Relaxed structures from a DFT study of Al substituting for Co at the Σ5 (310)[001] symmetric tilt grain boundary in fluorite CoSi2

They can include metastable forms and reference structures, such as a clean host or a free molecule. Learned potentials proposed many of the starting structures, and made any amorphous part.

A slab (1 Al, 57 Co and 116 Si atoms, net moment 2.2 μB), relaxed in r2SCAN with the first 30 atoms held:
174
Lattice="10.6311 0 0 0 8.4046 0 0 0 37.41" pbc="T T F"
Co 8.067 4.074 16.045
Si 1.344 8.139 16.164
Si 9.346 8.125 16.172
Si 1.404 2.187 16.713
Si 9.239 2.201 16.705
Co 5.44 6.574 16.734
Si 6.723 2.365 16.77
Si 3.931 2.54 16.78
Co 0.066 6.302 16.896
Co 10.599 3.744 17.556
Si 6.369 4.648 17.812
Co 4.032 4.795 17.834
Si 8.862 5.316 17.937
Co 2.718 0.79 18.036
Si 1.79 5.16 17.973
Si 3.649 7.077 18.015
Si 7.239 7.159 17.986
Co 8.003 0.861 18.071
Si 0.05 6.97 18.975
Si 9.291 2.719 19.149
Si 6.713 2.516 19.182
Si 1.285 2.681 19.154
Si 3.923 2.696 19.159
Co 5.461 6.512 19.225
Co 7.825 4.416 19.842
Si 6.624 0.042 19.986
Si 4.031 0.055 19.976
Si 9.226 0.244 19.969
Si 1.411 0.268 19.961
Co 2.617 4.339 19.97
Si 10.608 1.447 6.478
Si 1.168 5.597 6.838
Si 9.25 5.694 6.832
Si 3.641 6.06 6.814
Co 5.327 1.695 6.88
Al 5.383 4.222 6.993
Co 2.725 4.106 7.527
Si 9.182 8.196 7.546
Co 7.844 4.073 7.561
Si 1.347 8.214 7.614
Si 6.645 8.345 7.617
Si 4.044 8.364 7.577
Co 5.333 6.538 8.272
Si 1.313 2.408 8.382
Si 9.277 2.422 8.394
Co 10.599 6.601 8.444
Si 3.945 2.404 8.469
Si 6.676 2.359 8.508
Co 2.664 0.693 9.228
Si 9.252 4.901 9.242
Co 7.989 0.712 9.298
Si 1.341 4.908 9.262
Si 3.953 4.938 9.288
Si 6.67 4.936 9.291
Si 4.027 7.425 10.049
Co 10.626 3.247 10.055
Co 5.3 3.265 10.106
Si 1.316 7.445 10.112
Si 6.627 7.424 10.055
Si 9.307 7.45 10.133
Si 3.983 1.548 10.931
Si 1.324 1.556 10.906
Si 9.319 1.565 10.944
Co 2.673 5.783 10.93
Co 7.957 5.771 10.949
Si 6.639 1.57 10.961
Si 1.333 4.071 11.751
Si 3.977 4.087 11.803
Si 6.632 4.087 11.794
Si 9.29 4.065 11.751
Co 0.018 8.282 11.8
Co 5.317 8.265 11.758
Co 2.657 2.381 12.599
Co 7.96 2.404 12.63
Si 1.347 6.595 12.635
Si 9.303 6.604 12.622
Si 3.983 6.599 12.662
Si 6.651 6.604 12.659
Si 1.361 0.69 13.449
Si 9.294 0.721 13.429
Co 10.617 4.895 13.416
Si 4.01 0.724 13.472
Si 6.625 0.725 13.465
Co 5.303 4.905 13.508
Si 1.277 3.173 14.248
Si 9.326 3.195 14.28
Si 3.922 3.253 14.291
Si 6.68 3.262 14.311
Co 8.013 7.485 14.347
Co 2.675 7.46 14.371
Si 6.718 5.723 15.085
Si 9.32 5.746 15.105
Si 1.323 5.763 15.055
Co 10.627 1.394 15.158
Co 5.309 1.633 15.219
Si 3.957 5.673 15.239
Si 6.649 8.328 15.945
Co 2.46 4.046 15.959
Si 4.023 8.33 15.982
Co 5.303 1.786 20.725
Co 10.596 1.866 20.807
Si 1.343 6.003 20.834
Si 9.254 6.01 20.798
Si 3.958 5.982 20.878
Si 6.676 6.02 21.012
Si 9.23 3.545 21.622
Co 2.645 7.729 21.641
Si 1.321 3.53 21.666
Si 3.975 3.488 21.666
Si 6.601 3.497 21.656
Co 7.991 7.736 21.682
Si 1.312 1.008 22.488
Si 3.983 0.998 22.504
Si 6.615 0.993 22.508
Si 9.297 1.019 22.512
Co 10.589 5.203 22.472
Co 5.29 5.163 22.558
Co 2.648 2.676 23.335
Co 7.939 2.688 23.318
Si 1.322 6.87 23.339
Si 3.964 6.877 23.348
Si 6.626 6.884 23.381
Si 9.285 6.881 23.37
Co 0.001 0.162 24.162
Co 5.294 0.155 24.199
Si 3.958 4.339 24.218
Si 6.625 4.344 24.22
Si 1.298 4.36 24.179
Si 9.278 4.358 24.176
Si 1.319 1.842 25.011
Si 9.27 1.834 25.004
Si 3.987 1.859 25.03
Si 6.615 1.855 25.03
Co 2.654 6.029 25.047
Co 7.936 6.031 25.054
Si 9.258 7.749 25.816
Si 1.372 7.771 25.82
Co 10.596 3.502 25.881
Co 5.297 3.557 25.92
Si 3.979 7.714 25.896
Si 6.587 7.699 25.909
Co 2.678 1.031 26.712
Co 7.926 0.982 26.691
Si 1.301 5.207 26.691
Si 9.28 5.197 26.691
Si 3.906 5.197 26.788
Si 6.66 5.188 26.768
Co 0.007 6.961 27.408
Si 1.262 2.628 27.544
Si 9.274 2.632 27.55
Si 3.989 2.711 27.578
Si 6.657 2.707 27.574
Co 5.254 6.857 27.682
Si 1.289 0.2 28.36
Si 3.983 0.237 28.423
Si 6.659 0.157 28.413
Si 9.257 0.161 28.407
Co 2.469 4.322 28.483
Co 8.06 4.348 28.496
Si 9.44 6.133 29.041
Si 6.667 6.043 29.17
Si 1.276 6.126 29.175
Co 10.558 1.831 29.282
Co 5.384 1.884 29.34
Si 3.846 6.076 29.319
Si 4.078 3.624 29.939
Co 10.552 4.28 29.98
Si 1.744 2.853 30.138
Co 8.001 7.543 30.092
Co 2.583 7.83 30.059
Si 8.649 2.876 30.158
Si 7.053 1.09 30.656
Si 3.703 1.269 30.736
Si 8.264 5.202 30.868

A slab (58 Co and 116 Si atoms, net moment 0.1 μB), relaxed in r2SCAN with the first 30 atoms held:
174
Lattice="10.6311 0 0 0 8.4046 0 0 0 37.41" pbc="T T F"
Co 8.067 4.074 16.045
Si 1.344 8.139 16.164
Si 9.346 8.125 16.172
Si 1.404 2.187 16.713
Si 9.239 2.201 16.705
Co 5.44 6.574 16.734
Si 6.723 2.365 16.77
Si 3.931 2.54 16.78
Co 0.066 6.302 16.896
Co 10.599 3.744 17.556
Si 6.369 4.648 17.812
Co 4.032 4.795 17.834
Si 8.862 5.316 17.937
Co 2.718 0.79 18.036
Si 1.79 5.16 17.973
Si 3.649 7.077 18.015
Si 7.239 7.159 17.986
Co 8.003 0.861 18.071
Si 0.05 6.97 18.975
Si 9.291 2.719 19.149
Si 6.713 2.516 19.182
Si 1.285 2.681 19.154
Si 3.923 2.696 19.159
Co 5.461 6.512 19.225
Co 7.825 4.416 19.842
Si 6.624 0.042 19.986
Si 4.031 0.055 19.976
Si 9.226 0.244 19.969
Si 1.411 0.268 19.961
Co 2.617 4.339 19.97
Si 10.614 1.44 6.482
Co 5.301 1.578 6.785
Si 3.909 5.747 6.823
Si 9.374 5.691 6.808
Si 1.227 5.689 6.862
Co 5.272 4.01 7.614
Co 2.636 4.1 7.58
Co 7.966 4.088 7.562
Si 1.382 8.199 7.573
Si 9.204 8.177 7.551
Si 3.958 8.262 7.558
Si 6.678 8.301 7.63
Co 5.339 6.579 8.314
Si 1.292 2.39 8.403
Si 3.882 2.373 8.403
Si 6.719 2.361 8.404
Si 9.309 2.431 8.391
Co 10.62 6.635 8.504
Si 9.29 4.911 9.241
Si 6.703 4.965 9.215
Co 2.658 0.686 9.254
Co 8.003 0.728 9.292
Si 1.325 4.916 9.279
Si 3.932 4.94 9.297
Co 10.629 3.239 10.084
Co 5.307 3.254 10.054
Si 1.328 7.448 10.137
Si 4.034 7.429 10.053
Si 6.638 7.439 10.068
Si 9.304 7.463 10.149
Si 1.323 1.548 10.927
Si 3.995 1.559 10.922
Si 6.637 1.581 10.938
Co 7.952 5.764 10.934
Si 9.323 1.561 10.955
Co 2.684 5.781 10.951
Si 1.343 4.072 11.765
Si 3.998 4.069 11.782
Si 6.624 4.078 11.761
Si 9.284 4.067 11.754
Co 0.016 8.279 11.821
Co 5.322 8.277 11.762
Co 2.669 2.381 12.6
Co 7.956 2.405 12.623
Si 1.349 6.596 12.646
Si 6.653 6.605 12.65
Si 9.296 6.598 12.623
Si 3.994 6.605 12.67
Si 9.288 0.724 13.432
Co 10.615 4.895 13.417
Si 1.37 0.694 13.458
Si 4.013 0.726 13.474
Si 6.626 0.729 13.466
Co 5.312 4.9 13.492
Si 1.28 3.173 14.247
Si 9.322 3.196 14.279
Si 3.929 3.255 14.289
Si 6.682 3.261 14.305
Co 8.011 7.483 14.344
Co 2.68 7.46 14.375
Si 6.715 5.721 15.08
Si 9.319 5.747 15.107
Si 1.325 5.762 15.056
Co 10.624 1.396 15.157
Co 5.311 1.635 15.221
Si 3.964 5.672 15.232
Si 6.65 8.329 15.945
Co 2.463 4.047 15.959
Si 4.026 8.332 15.984
Co 5.304 1.786 20.725
Co 10.596 1.866 20.807
Si 1.343 6.003 20.833
Si 9.254 6.01 20.798
Si 3.958 5.982 20.878
Si 6.675 6.02 21.012
Si 9.231 3.545 21.622
Co 2.645 7.729 21.641
Si 1.322 3.53 21.666
Si 3.976 3.488 21.666
Si 6.601 3.497 21.656
Co 7.991 7.736 21.682
Si 1.312 1.008 22.488
Si 3.984 0.998 22.505
Si 6.615 0.993 22.508
Si 9.297 1.02 22.512
Co 10.589 5.203 22.472
Co 5.29 5.163 22.559
Co 2.649 2.676 23.335
Co 7.939 2.688 23.318
Si 1.322 6.87 23.339
Si 3.965 6.877 23.348
Si 6.626 6.884 23.381
Si 9.285 6.882 23.369
Co 0.001 0.162 24.162
Co 5.294 0.155 24.199
Si 3.959 4.338 24.219
Si 6.626 4.343 24.221
Si 1.299 4.36 24.179
Si 9.278 4.358 24.176
Si 1.319 1.842 25.011
Si 9.27 1.834 25.004
Si 3.988 1.858 25.03
Si 6.615 1.856 25.031
Co 2.655 6.028 25.045
Co 7.937 6.031 25.053
Si 9.257 7.749 25.816
Si 1.372 7.771 25.819
Co 10.596 3.503 25.88
Co 5.299 3.555 25.923
Si 3.979 7.713 25.896
Si 6.587 7.698 25.909
Co 2.678 1.03 26.711
Co 7.926 0.983 26.692
Si 1.3 5.209 26.689
Si 9.283 5.2 26.69
Si 3.906 5.196 26.786
Si 6.663 5.187 26.768
Co 0.009 6.964 27.408
Si 1.263 2.628 27.543
Si 9.274 2.633 27.549
Si 3.988 2.708 27.578
Si 6.657 2.709 27.584
Co 5.254 6.855 27.681
Si 1.29 0.2 28.363
Si 3.979 0.23 28.422
Si 6.657 0.156 28.411
Si 9.257 0.164 28.407
Co 2.469 4.323 28.479
Co 8.066 4.352 28.495
Si 9.44 6.136 29.039
Si 6.668 6.043 29.169
Si 1.274 6.124 29.175
Co 10.558 1.835 29.28
Co 5.373 1.875 29.341
Si 3.847 6.074 29.317
Si 4.075 3.62 29.939
Co 10.546 4.282 29.975
Si 1.74 2.86 30.139
Co 8 7.546 30.09
Co 2.581 7.824 30.062
Si 8.646 2.878 30.155
Si 7.048 1.092 30.653
Si 3.69 1.268 30.735
Si 8.265 5.203 30.867

A slab (1 Al, 57 Co and 116 Si atoms, net moment 0.4 μB), relaxed in r2SCAN with the first 30 atoms held:
174
Lattice="10.6311 0 0 0 8.4046 0 0 0 37.41" pbc="T T F"
Co 8.067 4.074 16.045
Si 1.344 8.139 16.164
Si 9.346 8.125 16.172
Si 1.404 2.187 16.713
Si 9.239 2.201 16.705
Co 5.44 6.574 16.734
Si 6.723 2.365 16.77
Si 3.931 2.54 16.78
Co 0.066 6.302 16.896
Co 10.599 3.744 17.556
Si 6.369 4.648 17.812
Co 4.032 4.795 17.834
Si 8.862 5.316 17.937
Co 2.718 0.79 18.036
Si 1.79 5.16 17.973
Si 3.649 7.077 18.015
Si 7.239 7.159 17.986
Co 8.003 0.861 18.071
Si 0.05 6.97 18.975
Si 9.291 2.719 19.149
Si 6.713 2.516 19.182
Si 1.285 2.681 19.154
Si 3.923 2.696 19.159
Co 5.461 6.512 19.225
Co 7.825 4.416 19.842
Si 6.624 0.042 19.986
Si 4.031 0.055 19.976
Si 9.226 0.244 19.969
Si 1.411 0.268 19.961
Co 2.617 4.339 19.97
Si 10.623 1.451 6.503
Co 5.287 1.534 6.809
Si 9.371 5.75 6.824
Si 1.227 5.724 6.862
Si 3.938 5.678 6.882
Co 2.614 4.083 7.545
Co 7.977 4.1 7.561
Si 1.393 8.197 7.586
Si 9.22 8.179 7.566
Si 3.966 8.306 7.597
Si 6.633 8.35 7.655
Co 5.323 6.604 8.298
Si 1.301 2.383 8.418
Si 3.968 2.435 8.4
Si 6.642 2.422 8.401
Si 9.284 2.43 8.398
Co 0 6.637 8.54
Si 3.979 4.899 9.248
Si 6.645 4.932 9.205
Si 9.268 4.924 9.246
Co 2.662 0.712 9.265
Co 7.988 0.727 9.275
Si 1.341 4.91 9.27
Co 5.308 3.254 10.104
Co 10.616 3.251 10.077
Si 4.024 7.426 10.056
Si 6.633 7.428 10.064
Si 1.349 7.46 10.143
Si 9.289 7.468 10.154
Si 1.318 1.562 10.93
Si 3.994 1.557 10.922
Si 6.642 1.575 10.929
Si 9.314 1.562 10.945
Co 2.695 5.77 10.935
Co 7.941 5.766 10.937
Si 1.345 4.071 11.759
Si 3.99 4.078 11.796
Si 6.628 4.087 11.776
Si 9.278 4.071 11.752
Co 0.016 8.284 11.821
Co 5.321 8.27 11.762
Co 2.665 2.381 12.606
Co 7.961 2.402 12.621
Si 1.354 6.593 12.634
Si 9.294 6.6 12.62
Si 3.992 6.599 12.668
Si 6.652 6.604 12.656
Si 9.287 0.722 13.433
Co 10.615 4.896 13.412
Si 1.371 0.693 13.461
Si 4.014 0.725 13.472
Si 6.625 0.729 13.463
Co 5.31 4.906 13.507
Si 1.278 3.176 14.248
Si 9.323 3.198 14.279
Si 3.928 3.255 14.292
Si 6.683 3.259 14.304
Co 8.012 7.484 14.347
Co 2.679 7.458 14.372
Si 6.721 5.722 15.085
Si 9.321 5.747 15.105
Si 1.323 5.762 15.054
Co 10.624 1.396 15.156
Co 5.31 1.635 15.222
Si 3.959 5.67 15.24
Si 6.65 8.329 15.946
Co 2.46 4.046 15.96
Si 4.025 8.332 15.982
Co 5.303 1.788 20.725
Co 10.596 1.864 20.808
Si 1.342 6.003 20.832
Si 9.251 6.012 20.798
Si 3.96 5.982 20.88
Si 6.675 6.022 21.014
Si 9.232 3.544 21.62
Co 2.644 7.732 21.639
Si 1.319 3.529 21.667
Si 3.974 3.487 21.671
Si 6.603 3.496 21.655
Co 7.993 7.736 21.683
Si 1.302 1 22.5
Si 3.981 1.003 22.5
Si 6.618 0.993 22.504
Si 9.299 1.015 22.516
Co 10.583 5.202 22.466
Co 5.296 5.162 22.562
Co 2.639 2.672 23.339
Co 7.946 2.687 23.315
Si 1.3 6.883 23.323
Si 3.971 6.88 23.332
Si 6.639 6.88 23.389
Si 9.278 6.879 23.38
Co 5.3 0.155 24.185
Co 10.609 0.158 24.181
Si 3.962 4.331 24.214
Si 6.638 4.346 24.218
Si 1.289 4.361 24.176
Si 9.278 4.359 24.178
Si 1.294 1.846 25.011
Si 3.977 1.843 25.034
Si 6.631 1.837 25.025
Si 9.265 1.839 25.022
Co 2.638 6.048 24.999
Co 7.953 6.026 25.078
Si 1.324 7.735 25.845
Co 5.33 3.521 25.908
Co 10.581 3.518 25.897
Si 3.971 7.72 25.858
Si 6.612 7.726 25.894
Si 9.258 7.758 25.866
Co 2.629 0.995 26.698
Co 7.931 1.023 26.733
Si 1.274 5.242 26.66
Si 3.99 5.239 26.66
Si 9.265 5.19 26.748
Si 6.662 5.176 26.768
Si 1.285 2.634 27.545
Si 3.991 2.646 27.542
Co 10.611 6.944 27.499
Si 6.598 2.698 27.64
Si 9.287 2.672 27.588
Co 5.285 6.893 27.617
Co 2.641 4.342 28.201
Si 3.893 0.133 28.385
Si 1.28 0.207 28.419
Si 6.614 0.213 28.42
Si 9.26 0.208 28.457
Co 8.011 4.328 28.578
Si 6.65 6.122 29.143
Si 9.326 6.155 29.11
Si 1.197 5.868 29.211
Si 3.867 6.006 29.222
Co 10.613 1.902 29.311
Co 5.165 1.817 29.373
Si 1.497 3.432 29.968
Si 3.832 3.569 29.996
Co 2.492 7.604 30.057
Co 7.914 7.637 30.107
Si 8.724 2.7 30.22
Al 6.358 3.656 30.243
Co 10.139 4.413 30.305
Si 3.656 0.943 30.71
Si 6.853 1.108 30.752
Si 8.05 5.356 31.05
